Simulation summary

Crystal & Space group & Theory & Result \\
\hline
Co2RhIr & R-3m & SevenNet-0 (machine-learned potential) & G_Hill 64.23 GPa; E_VRH 177.4 GPa; elastic constant C11 384.7 GPa; elastic constant C12 216.7 GPa; elastic constant C13 167.7 GPa; elastic constant C33 369.8 GPa \\
MoMnP2 & P-3m1 & PET-OMat-S (machine-learned potential) & G_Hill 105.5 GPa; E_VRH 260.7 GPa; elastic constant C11 218.7 GPa; elastic constant C12 83.47 GPa; elastic constant C13 157.5 GPa; elastic constant C33 370.8 GPa \\
BaCsBr3 & Pnma & MACE-MPA-0 (machine-learned potential) & G_Hill 5.36 GPa; E_VRH 14.04 GPa; Hill-averaged Poisson ratio 0.309; polycrystalline P-wave velocity 2.239 km s⁻¹; aggregate shear-wave velocity V_S 1.178 km s⁻¹; elastic Debye temperature θ_D 111.2 K \\
spinel Al2HgSe4 & - & r2SCAN meta-GGA & G_Hill 27.65 GPa; E_VRH 73.41 GPa; elastic constant C11 87.92 GPa; elastic constant C12 62.45 GPa; elastic constant C44 46.15 GPa \\
anti-Ruddlesden–Popper Ca4As2O & - & r2SCAN+rVV10 & G_Hill 46.98 GPa; E_VRH 113.3 GPa; elastic constant C11 143.0 GPa; elastic constant C12 22.75 GPa; elastic constant C13 30.71 GPa \\
Mn3Cd2MgTe6 & P4/mmm & MACE-MPA-0 (machine-learned potential) & G_Hill 21.65 GPa; E_VRH 56.34 GPa; elastic constant C11 75.53 GPa; elastic constant C12 36.26 GPa; elastic constant C13 30.15 GPa; elastic constant C33 80.91 GPa \\
NbSiC2 & P3m1 & PET-OMat-S (machine-learned potential) & G_Hill 61.94 GPa; E_VRH 167.3 GPa; elastic constant C11 316.4 GPa; elastic constant C12 100.9 GPa; elastic constant C13 118.0 GPa; elastic constant C33 380.1 GPa \\
Au4LaNaO8 & I-4 & MACE-MPA-0+D3(BJ) (machine-learned potential) & G_Hill 34.90 GPa; E_VRH 91.70 GPa; elastic constant C11 110.9 GPa; elastic constant C12 53.58 GPa; elastic constant C13 58.12 GPa; elastic constant C33 207.0 GPa \\
CrW2NbC4 & Pmm2 & MACE-MPA-0 (machine-learned potential) & G_Hill 147.8 GPa; E_VRH 388.7 GPa; Hill-averaged Poisson ratio 0.315; polycrystalline P-wave velocity 6.928 km s⁻¹; aggregate shear-wave velocity V_S 3.602 km s⁻¹; elastic Debye temperature θ_D 553.2 K \\
PdSe2 & Pa-3 & PET-OMat-S (machine-learned potential) & G_Hill 12.46 GPa; E_VRH 35.47 GPa; elastic constant C11 87.53 GPa; elastic constant C12 71.82 GPa; elastic constant C44 16.98 GPa; Hill-averaged Poisson ratio 0.423 \\
InGaS3 & R-3 & MACE-MPA-0 (machine-learned potential) & G_Hill 21.44 GPa; E_VRH 59.00 GPa; elastic constant C11 120.6 GPa; elastic constant C12 76.29 GPa; elastic constant C13 48.84 GPa; elastic constant C33 124.8 GPa \\
BaSr3F8 & R-3m & PET-MAD-S 1.6+D3(BJ) (machine-learned potential) & G_Hill 32.61 GPa; E_VRH 84.87 GPa; elastic constant C11 113.6 GPa; elastic constant C12 49.13 GPa; elastic constant C13 50.11 GPa; elastic constant C33 114.2 GPa \\